Task: estimate the MACE-MPA-0 (machine-learned potential) result for sphalerite-type cadmium(II) selenide.
Answer: bulk modulus 39 GPa
Experiment gives CdSe (wurtzite, P63mc) a bulk modulus of 53.7 GPa.

Q: What does PET-MAD-S 1.6 (machine-learned potential) give for NaLiSn4As4 (space group P2/m)?
A: The bulk modulus is 37 GPa.

Q: What does MACE-MPA-0 (machine-learned potential) give for Ru3IrO8 (space group Pmmm)?
A: The bulk modulus is 242 GPa.

Task: estimate the DFT-PBEsol result for Al2InGa3AsN5 (space group P3).
Answer: bulk modulus 153 GPa